Simulation summary

At the HSE06+D3 level, In2SnTe in I-42d shows a computed VBM–CBM gap of 0.54 eV. At the r2SCAN level, Rb<sub>3</sub>Mn<sub>2</sub>Br<sub>7</sub> in I4/mmm shows a r2SCAN saturation magnetization μ_0M_s of 0.00 T. At the r2SCAN+rVV10 level, RbHgCl<sub>3</sub> in P4/mmm shows a volumetric mass density of 4.73 g/cm3, a signed distance to the hull of all other phases (positive above) of 7 meV atom⁻¹ and a cohesive energy E<sub>c</sub> of 2.57 eV per atom. At the r2SCAN+U level, NiReO4 in P21/c (remark: the magnetic order is undecided) shows a maximum atomic magnetic moment μ<sub>max</sub> of 1.65 μB, a saturation magnetization of 0.25 T, a spin polarization ratio at the Fermi energy (absolute value) of 64 % and a ferromagnetic stabilization energy relative to the lowest competing magnetic order of 7 meV per magnetic atom.